Simulation summary

crystal  symmetry  case  method  remark  result
In6P2As3Sb  P1, triclinic  -  BEEF-vdW  -  computed gap between filled and empty levels 0.000 eV
brownmillerite-type dicalcium aluminate  -  calcium-site yttrium, 1 in 8  r2SCAN+D3(BJ)  doubtful: the result may have an error that comes from the set-up or the analysis  largest spin moment on one atom 0.064 μB
Pd6BaSb4  P-6m2, hexagonal  neutral antimony vacancy (6-fold site), 33-atom cell  r²SCAN  -  mean outward shift of the defect site's first shell of neighbours 0.198 Å; largest shift of a host atom 0.308 Å
Al5Ti4  I4/mmm, tetragonal  neutral helium interstitial defect, 27-atom cell  mBEEF  -  density of states within about 0.4 eV of the Fermi level 0.635 states/eV per atom
Bi3Ag4Ba2Sb  C222, orthorhombic  bismuth-site lead (5-fold site), 1 in 9  LDA  doubtful: it includes the strain energy of another functional's geometry  substitution energy 0.47 eV
IrLa2MgO6  P21/c, monoclinic  -  HSE  -  magnetic moment 0.10 μB/atom
Sn2GeS3Se3  P3m1, trigonal  neutral antisite germanium on the tin sublattice (site 2 of 2), 36-atom cell, from the pure elements  MS-PBEl  doubtful: it includes the strain energy of another functional's geometry  formation energy 0.55 eV
2H-VS2  P63/mmc  sheet, 4 layers  LDA  doubtful  work function 6.24 eV
IrZr6Sb2  P-62m, hexagonal  -  GGA-PBEsol  -  bulk modulus 130 GPa
Sn3Si3N8  Pm  -  r²SCAN  doubtful  hole mass (harmonic mean over directions) 2.189 m_e
Mo2W2SSe7  P3m1, trigonal  neutral molybdenum vacancy (next to 6 Se), 36-atom cell  r²SCAN  doubtful: the moment doesn't fit the electron count, so bands are partly filled on this k-mesh  net spin moment of the cell 0.747 μB; largest spin moment on one atom 0.119 μB
AlRh5Ti4  P4/mmm, tetragonal  (110) slab, 8.2 Å film  BEEF-vdW  doubtful: it includes the strain energy of another functional's geometry  surface energy 1.95 J/m2
SnInCu2  Pmc21, orthorhombic  -  GGA-PBEsol  -  volume 17.4 Å³/atom
Pb5Mg2S4Se3  Cm, monoclinic  selenium-site phosphorus (site 2 of 3), 1 in 9  GGA-PBEsol  -  substitution energy 1.91 eV
InGa3AlN5  Imm2  neutral In vacancy, 50-atom cell, from the pure elements  GGA-PBEsol  doubtful: the run may have ended in a false, metastable or unconverged electronic or spin state  formation energy 5.85 eV
Cu8Pt  I4/mmm, tetragonal  -  MEAM (force field)  -  lowest optical phonon at the zone centre (negative if imaginary) 99.07 cm⁻¹
Cs2TeI4  I4/mmm  Br substituting for Te, 1 in 4  optB88-vdW  -  computed widest gap near the Fermi level 1.154 eV; computed gap between filled and empty levels 0.000 eV
Al5CuRh4  P4/mmm, tetragonal  -  SevenNet-0 (machine-learned potential)  -  formation energy -0.94 eV/atom
GaAl2AsSb2  Cm  (010) surface, 6.4 Å film  N12  -  computed band gap 0.00 eV
Sn2Ni3CuSb  Cm, monoclinic  -  HSE  -  computed band gap 0.00 eV
SrRuPF  P4/nmm  -  PET-MAD-S 1.6 (machine-learned potential)  without LO-TO splitting  highest zone-center phonon 386 cm-1
NaK3OBr2  I4mm, tetragonal  -  rSCAN  doubtful: it includes the strain energy of another functional's geometry  formation energy -1.63 eV/atom
Mn2Pt2PdCo4  C2/m, monoclinic  -  r²SCAN  doubtful: it includes the strain energy of another functional's geometry  energy of mixing from Co4Pd3Mn2 and Co4Pt3Mn2 in the C2/m structure -8.411 meV/atom
Hf4GeSi  I422, tetragonal  neutral hafnium vacancy, 24-atom cell, from the pure elements  GGA-PBEsol  -  formation energy 4.41 eV
PbFCl-type calcium hydride chloride  -  chlorine-site selenium, 1 in 16  GGA-PBEsol  -  substitution energy 2.96 eV
In2Zn4AsPN8  Pm, monoclinic  -  mBEEF  -  computed band gap 1.64 eV
InCsBr2  C2/c, monoclinic  (001) slab, 16.7 Å film  PET-OMAD-S (machine-learned potential)  -  surface energy 0.06 J/m2
PtPdNi2  P4/mmm  -  r²SCAN  -  density of states within about 0.4 eV of the Fermi level 1.122 states/eV per atom; spin polarisation near the Fermi level -64.76 %; largest spin moment on one atom 0.884 μB
Al2Ca4N  I41/amd, tetragonal  (110) slab, 6.8 Å film  LDA  doubtful: it includes the strain energy of another functional's geometry  surface energy 1.03 J/m2
zincblende aluminum arsenide  F-43m, cubic  neutral antisite aluminum on the arsenic sublattice, 54-atom cell, Al-rich  r²SCAN  doubtful  formation energy 2.84 eV
MoW2ZrS8  Cm, monoclinic  -  HSE03  -  density of states within about 0.4 eV of the Fermi level 0.192 states/eV per atom
Ag3Pd4  I4/mmm, tetragonal  (101) slab, 8.3 Å film  SG4  -  work function 4.51 eV